Computed values

Crystal; Symmetry; System; Method; Remark; Result
Sc2Rh5CuB2; P4/mbm; iron at the copper position, 1 in 4; DFT (PBEsol); -; "DOS within ~0.4 eV of E_F 0.471 states/eV per atom; DOS spin polarization near E_F -0.51 %; net spin magnetisation per cell 4.041 Bohr magnetons; maximum local spin moment 3.084 Bohr magnetons"
NbPtCu4; F-43m; neutral platinum vacancy, 24-atom cell; DFT (PBEsol); doubtful: the average over energy may be far from the value at the Fermi level itself, and can even change the other way; DOS within ~0.4 eV of E_F 0.529 states/eV per atom
V2TaNbO8; Immm; neutral tantalum antisite on the vanadium site, 36-atom cell; r2SCAN+D3(BJ); -; "DOS within ~0.4 eV of E_F 0.264 states/eV per atom; DOS spin polarization near E_F 81.50 %; net spin magnetisation per cell 11.98 Bohr magnetons; maximum local spin moment 1.815 Bohr magnetons"
MgLaPt; P31m; neutral interstitial carbon atom, 27-atom cell; r2SCAN+SOC; -; DOS within ~0.4 eV of E_F 0.629 states/eV per atom
Ti2Cu3Al; P63/mmc; neutral Al vacancy, 36-atom cell; hybrid DFT (HSE06); -; "DOS within ~0.4 eV of E_F 0.441 states/eV per atom; DOS spin polarization near E_F 2.97 %; maximum local spin moment 1.400 Bohr magnetons"
ZrMo3S8; Imm2; P substituting for S (site 2 of 4), 1 in 16; r2SCAN+D3(BJ); -; DOS within ~0.4 eV of E_F 0.320 states/eV per atom
Zr3Zn3N; Fd-3m; cadmium at the zirconium position, 1 in 12; DFT (r2SCAN); -; DOS within ~0.4 eV of E_F 0.540 states/eV per atom
MgLa5Sc2; I4mm; indium at the magnesium position, 1 in 4; hybrid DFT (HSE06); doubtful: the cells may differ in a second way, such as a distortion that only some of them made, so their differences needn't come from the stated change; DOS within ~0.4 eV of E_F 1.120 states/eV per atom
YNi2Zn3; P6/mmm; neutral zinc antisite on the yttrium site, 36-atom cell; optB88-vdW; -; DOS within ~0.4 eV of E_F 0.605 states/eV per atom
Sr3Rh2Zn; R-3c; barium at the strontium position, 1 in 12; AM05; -; DOS within ~0.4 eV of E_F 0.458 states/eV per atom
TiPtAu; I4mm; -; DFT (r2SCAN); -; DOS within ~0.4 eV of E_F 0.420 states/eV per atom
Bi2Te3-type In2Te3; R-3m; copper at the indium position, 1 in 14; DFT-LDA; -; DOS within ~0.4 eV of E_F 0.469 states/eV per atom
Ti3AlN2 MAX phase; -; neutral titanium vacancy (6-fold site), 48-atom cell; DFT (PBEsol); -; DOS within ~0.4 eV of E_F 0.445 states/eV per atom
Y8Ge3PS4; R-3m; neutral sulfur antisite on the germanium site, 32-atom cell; DFT (r2SCAN); -; DOS within ~0.4 eV of E_F 0.231 states/eV per atom
Ca2LaCu4Si4; Immm; neutral copper antisite on the silicon site (3-fold site), 33-atom cell; DFT (r2SCAN); -; DOS within ~0.4 eV of E_F 0.412 states/eV per atom
Ni6Zn2Ge; P-62m; neutral nickel vacancy (13-fold site), 27-atom cell; DFT (PBEsol); -; DOS within ~0.4 eV of E_F 0.884 states/eV per atom
ZrTiSe4; P2/m; Sn substituting for Se (next to 1 Ti and 2 Zr), 1 in 16; hybrid DFT (HSE06); -; DOS within ~0.4 eV of E_F 0.350 states/eV per atom
TaNb14Sn; P4/mmm; neutral niobium vacancy (site 4 of 5), 32-atom cell; DFT (PBEsol); -; DOS within ~0.4 eV of E_F 1.062 states/eV per atom
Zr6FeGaSn; P-6; -; DFT (PBEsol); doubtful: the average over energy may be far from the value at the Fermi level itself, and can even change the other way; DOS within ~0.4 eV of E_F 1.023 states/eV per atom
Ir2AuTe4; Fd-3m; -; HSEsol; -; DOS within ~0.4 eV of E_F 0.317 states/eV per atom
cubic double perovskite Ba2YMoO6; -; scandium at the yttrium position, 1 in 4; DFT (PBEsol); -; DOS within ~0.4 eV of E_F 0.344 states/eV per atom
W3Ni2N; P4132; C substituting for N, 1 in 4; DFT (r2SCAN); -; DOS within ~0.4 eV of E_F 0.619 states/eV per atom
Cu6GaO8; I4/mmm; Au substituting for Cu, 1 in 12; DFT (PBEsol); -; DOS within ~0.4 eV of E_F 0.428 states/eV per atom
D022 VPt3; I4/mmm; Ir substituting for V, 1 in 8; DFT (r2SCAN); -; "DOS within ~0.4 eV of E_F 0.847 states/eV per atom; DOS spin polarization near E_F 28.06 %; net spin magnetisation per cell 6.208 Bohr magnetons; maximum local spin moment 1.492 Bohr magnetons"